DFT results

r2SCAN meta-GGA predicts that an In atom (bonded to 6 O; 3.92 Å from the defect) (the higher in coupling of 2 such) at an O vacancy holding one H (charge +1; as H on metal; the missing O was bonded to 2 In and 1 Ga; nearest metals Ga at 1.8 Å, In at 2.0 Å, In at 2.4 Å, Zn at 3.2 Å and Zn at 3.3 Å) in amorphous InGaZnO₄ generated with a cooling rate of 3 K/ps (remark: such values missed their lab check, which had only other elements; a learned potential made the glass) has a ¹¹⁵In quadrupolar coupling constant C_Q of 230 MHz and an EFG tensor asymmetry of 0.34.